First-principles data

Formula	Symmetry	Theory	Result
orthorhombic ScTi3CoPd11	Amm2	DFT-r2SCAN	ρ_calc 9.94 g/cm^3; E_hull (compound itself excluded from the hull) 29 meV per atom; cohesive energy 4.90 eV per atom; N(E_F) 0.30 per eV per atom
ScTi3N5	P-1	DFT-r2SCAN	ρ_calc 4.35 g/cm^3; E_hull (compound itself excluded from the hull) 80 meV per atom; cohesive energy 6.40 eV per atom
triclinic MgScZr2O5N	P1	DFT-r2SCAN	magnetization M 0.00 μB per atom
monoclinic Y2FeS5	P2_1/c	r²SCAN+rVV10	ΔE_f -1.63 eV per atom
In4Hf3O12	R3	DFT-r2SCAN	volume per atom 12.2 Å3/atom
orthorhombic LaYO3	Pnma	DFT-r2SCAN	volume per atom 15.3 Å3/atom
orthorhombic MgAu3Al5	Imm2	DFT-PBEsol	magnetization M 0.00 μB per atom
tetragonal CuNiHfO4	P4_122	r²SCAN+U	magnetization M 0.00 μB per atom
tetragonal NiPd2Zn	P4/mmm	DFT-r2SCAN	ρ_calc 10.46 g/cm^3; E_hull (compound itself excluded from the hull) 74 meV per atom; cohesive energy 3.87 eV per atom; N(E_F) 0.41 per eV per atom
monoclinic FeBSe3	C2/m	r²SCAN+rVV10	ρ_calc 5.51 g/cm^3; E_hull (compound itself excluded from the hull) 119 meV per atom; cohesive energy 4.05 eV per atom; N(E_F) 0.25 per eV per atom
tetragonal Mn2HfSe4	P4_122	r²SCAN+rVV10	ρ_calc 6.06 g/cm^3; E_hull (compound itself excluded from the hull) 47 meV per atom; cohesive energy 4.64 eV per atom
Mg5P2Te2	P-3m1	r²SCAN+rVV10	ρ_calc 3.64 g/cm^3; E_hull (compound itself excluded from the hull) 27 meV per atom; cohesive energy 3.23 eV per atom